Simulation summary

Task: estimate the SevenNet-0 (machine-learned potential) result for ZrRuCo4 (space group F-43m) (+2% biaxial strain parallel to (001), zero out-of-plane strain).
Answer: elastic strain energy 12.02 meV per atom and mean in-plane stress σ_∥ (positive = tensile) 7.260 GPa

Task: estimate the LDA result for neon (space group Im-3m) (+2% isotropic strain within the (001) plane).
Answer: elastic strain energy 0.031 meV per atom and mean in-plane stress σ_∥ (positive = tensile) -0.081 GPa

Q: What does PBEsol give for In2AlN2As (space group P3m1) (-2% isotropic strain within the (0001) plane) (remark: doubtful)?
A: The elastic strain energy is 8.326 meV per atom.

Q: What does BLYP give for CuGaSi2O6 (space group R3) (-1% biaxial strain in the (0001) plane)?
A: The elastic strain energy is 2.539 meV per atom and the mean in-plane stress σ_∥ (positive = tensile) is -4.322 GPa.

Q: What does PET-OMat-S (machine-learned potential) give for ordered Hf0.5Ti0.5Au (space group C2/m) (under uniaxial strain of +3.6% in the [100] direction)?
A: The elastic strain energy is 8.920 meV per atom and the uniaxial tensile stress (negative in compression) is 4.333 GPa.

Q: What does vdW-DF give for kesterite-type Cu2ZnGeTe4 (under uniaxial strain of +1% in the [001] direction)?
A: The elastic strain energy is 0.305 meV per atom and the uniaxial tensile stress (negative in compression) is 0.316 GPa.

Q: What does PET-MAD-S 1.6 (machine-learned potential) give for RaAs2O6 (space group P-31m) (+1.6% uniaxial strain along [1-100])?
A: The elastic strain energy is 1.880 meV per atom and the uniaxial tensile stress (negative in compression) is 2.703 GPa.

Q: What does PBEsol give for AlGa4NP4 (space group R3m) (-4.5% biaxial strain in the (0001) plane)?
A: The elastic strain energy is 52.03 meV per atom and the mean in-plane stress σ_∥ (positive = tensile) is -10.81 GPa.

Q: What does SevenNet-l3i5 (machine-learned potential) give for NiCo6Ge (space group P-6m2) (+1.5% biaxial strain parallel to (0001), zero out-of-plane strain)?
A: The elastic strain energy is 6.524 meV per atom and the mean in-plane stress σ_∥ (positive = tensile) is 6.095 GPa.

Q: What does r²SCAN+D3(BJ) give for C6N6O3 (space group P21) (+1.5% biaxial strain in the (001) plane)?
A: The elastic strain energy is 0.215 meV per atom and the mean in-plane stress σ_∥ (positive = tensile) is 0.183 GPa.

Q: What does BEEF-vdW give for famatinite-type In0.75Ga0.25As (under uniaxial strain of +3% in the [001] direction)?
A: The elastic strain energy is 3.913 meV per atom and the uniaxial tensile stress (negative in compression) is 1.517 GPa.

Q: What does r2SCAN give for KNaSrCaI6 (space group R3) (under uniaxial strain of +2% in the [11-20] direction)?
A: The elastic strain energy is 0.669 meV per atom and the uniaxial tensile stress (negative in compression) is 0.276 GPa.

Q: What does PBEsol give for Li2CdSiTe4 (space group I-42m) (under uniaxial strain of -1.5% in the [001] direction)?
A: The elastic strain energy is 0.434 meV per atom and the uniaxial tensile stress (negative in compression) is -0.307 GPa.

Q: What does r2SCAN give for RbAuF6 (space group R-3) (+1% biaxial strain in the (0001) plane)?
A: The elastic strain energy is -0.133 meV per atom and the mean in-plane stress σ_∥ (positive = tensile) is 0.475 GPa.

Q: What does MACE-MPA-0 (machine-learned potential) give for SbGaO2Se (space group P4mm) (+0.75% isotropic strain within the (001) plane)?
A: The elastic strain energy is 1.118 meV per atom and the mean in-plane stress σ_∥ (positive = tensile) is 1.395 GPa.

Task: estimate the r²SCAN+D3(BJ) result for C28H14Cl2N4 (space group P-1) (+0.75% biaxial strain in the (001) plane).
Answer: elastic strain energy 0.064 meV per atom and mean in-plane stress σ_∥ (positive = tensile) 0.142 GPa

Q: What does SCAN+rVV10 give for GeSb4Se7 (space group P-3m1) (under uniaxial strain of +1.5% in the [1-100] direction, other dimensions fixed)?
A: The elastic strain energy is 1.644 meV per atom and the uniaxial tensile stress (negative in compression) is 1.436 GPa.

Task: estimate the r2SCAN result for Fr9Bi2Sb (space group Immm) (-0.75% isotropic strain within the (010) plane).
Answer: elastic strain energy 0.111 meV per atom and mean in-plane stress σ_∥ (positive = tensile) -0.044 GPa

Q: What does PBEsol give for silver thioarsenate (space group Pmn2_1) (shear strain of +4.5% between the [100] and [010] directions)?
A: The elastic strain energy is 1.839 meV per atom and the τ_shear is 0.601 GPa.

Q: What does PET-OMat-S (machine-learned potential) give for HfCoGe (space group Pnma) (+4.5% biaxial strain parallel to (010), zero out-of-plane strain)?
A: The elastic strain energy is 61.35 meV per atom and the mean in-plane stress σ_∥ (positive = tensile) is 12.93 GPa.

Q: What does PET-OMat-S (machine-learned potential) give for O3-NaScO2 (space group R-3m) (shear strain of +4.5% between the [0001] and [1-100] directions)?
A: The elastic strain energy is 3.430 meV per atom and the τ_shear is 2.145 GPa.

Task: estimate the MACE-MPA-0 (machine-learned potential) result for MgHg2S3 (space group Cc) (-1.2% uniaxial strain along [010]).
Answer: elastic strain energy 0.559 meV per atom and uniaxial tensile stress (negative in compression) -0.579 GPa

Q: What does GFN1-xTB (tight binding) give for PbBi2Te2Se2 (space group P2/m) (under uniaxial strain of -1.5% in the [100] direction)?
A: The elastic strain energy is 0.707 meV per atom and the uniaxial tensile stress (negative in compression) is -0.555 GPa.

Q: What does PBEsol give for Ni2Au3CuSn6 (space group P-31m) (-0.5% biaxial strain in the (0001) plane)?
A: The elastic strain energy is 0.537 meV per atom and the mean in-plane stress σ_∥ (positive = tensile) is -0.767 GPa.

Q: What does PET-OMat-S (machine-learned potential) give for Nb2MoIr3Co6 (space group Pmmm) (+1.2% isotropic strain within the (001) plane)?
A: The elastic strain energy is 4.226 meV per atom and the mean in-plane stress σ_∥ (positive = tensile) is 4.261 GPa.

Task: estimate the MACE-MPA-0 (machine-learned potential) result for thortveitite-type In2Ge2O7 (space group C2/m) (-2.4% biaxial strain in the (100) plane).
Answer: elastic strain energy 8.641 meV per atom and mean in-plane stress σ_∥ (positive = tensile) -4.327 GPa

Q: What does r2SCAN give for La2InO2 (space group I4/mmm) (+0.8% isotropic strain within the (001) plane)?
A: The elastic strain energy is 1.627 meV per atom and the mean in-plane stress σ_∥ (positive = tensile) is 0.543 GPa.

Task: estimate the MACE-MPA-0 (machine-learned potential) result for Li4UO5 (space group I4/m) (+1.5% biaxial strain in the (001) plane).
Answer: elastic strain energy 1.986 meV per atom and mean in-plane stress σ_∥ (positive = tensile) 1.934 GPa

Task: estimate the MACE-MPA-0 (machine-learned potential) result for W2AlC (space group P6_3/mmc) (shear strain of +1.12% between the [11-20] and [0001] directions).
Answer: elastic strain energy 0.679 meV per atom and τ_shear 1.461 GPa

Task: estimate the PBEsol result for Ag2ZnSiO4 (space group Pc) (+1% biaxial strain in the (010) plane).
Answer: elastic strain energy 1.165 meV per atom and mean in-plane stress σ_∥ (positive = tensile) 1.590 GPa

Q: What does MACE-MPA-0 (machine-learned potential) give for stannite-type Cu2CdSiTe4 (-4.5% biaxial strain parallel to (100), zero out-of-plane strain)?
A: The elastic strain energy is 40.07 meV per atom and the mean in-plane stress σ_∥ (positive = tensile) is -5.462 GPa.

Task: estimate the HSE06 result for Mg3Pd4Ga2 (space group P-3m1) (-2.4% isotropic strain within the (0001) plane) (remark: doubtful).
Answer: elastic strain energy 13.90 meV per atom